Computed values

r²SCAN+D3(BJ) run on 1T-TiS2, Na_Ti, substituted fraction x = 1/9 finished: substitution energy E_sub = 5.5 eV